First-principles data

CsRb2TaS2Se2 [Fmm2] by MS0 → ΔH_f -1.31 eV atom⁻¹
Mn2Zr3S8 [C2/m] by PBEsol → ΔH_f -1.23 eV atom⁻¹
SnPb2SSe2 [P-3m1] by SG4 (remark: doubtful: it includes the strain energy of another functional's geometry) → ΔH_f -0.48 eV atom⁻¹
BiCuRb5Sb [R3m] by PET-OMat-S+D3(BJ) (machine-learned potential) → ΔH_f -0.28 eV atom⁻¹
LaCaSrBaTe4 [P2/m] by PET-OMAD-S (machine-learned potential) → ΔH_f -1.60 eV atom⁻¹
Cu12Pt3Rh [P4/mmm] by r²SCAN → ΔH_f -0.11 eV atom⁻¹
TaNbW6 [Imm2] by PBEsol → ΔH_f -0.08 eV atom⁻¹
Ti3CrN4 [R-3m] by HSE06 (remark: doubtful: it includes the strain energy of another functional's geometry) → ΔH_f -1.55 eV atom⁻¹
SrAgCu [P-6m2] by PET-OMAD-S (machine-learned potential) → ΔH_f -0.10 eV atom⁻¹
GaAuCa2 [P4/mmm] by r²SCAN → ΔH_f -0.64 eV atom⁻¹
ZrNb2Te6 [C2/m] by r2SCAN+rVV10 (remark: doubtful: it includes the strain energy of another functional's geometry) → ΔH_f -0.65 eV atom⁻¹
NiFeMo6Nb8 [Fmmm] by BEEF-vdW (remark: doubtful: it includes the strain energy of another functional's geometry) → ΔH_f -0.07 eV atom⁻¹
BiCu2SbS2F4 [Amm2] by r²SCAN → ΔH_f -1.41 eV atom⁻¹
Tl2WMoO8 [Immm] by AM05 → ΔH_f -1.40 eV atom⁻¹
GaIrFeTi [F-43m] by MACE-MPA-0 (machine-learned potential) → ΔH_f -0.58 eV atom⁻¹
Ru2Co3Al5 [P4/mmm] by r²SCAN → ΔH_f -0.60 eV atom⁻¹
Zr2SiGeO8 [I-4m2] by SCAN → ΔH_f -3.16 eV atom⁻¹
MgRh2Si [Cmcm] by r²SCAN → ΔH_f -0.76 eV atom⁻¹
ordered Sn0.5Ge0.5O2 [I4_1md] by r2SCAN+D3(BJ) → ΔH_f -1.85 eV atom⁻¹
GaOs2Co2 [Cm] by WC (remark: doubtful: it includes the strain energy of another functional's geometry) → ΔH_f 0.08 eV atom⁻¹
Mo2W2S2Te5Se [Cm] by vdW-DF-C09 (remark: doubtful: it includes the strain energy of another functional's geometry) → ΔH_f -0.37 eV atom⁻¹
Ra2CaSeO6 [Fm-3m] by PBEsol → ΔH_f -2.23 eV atom⁻¹
Sr2Pb2Sb2O [I4mm] by r²SCAN → ΔH_f -1.11 eV atom⁻¹
Ga2PtRhCa [P4/nmm] by MACE-MPA-0 (machine-learned potential) → ΔH_f -0.83 eV atom⁻¹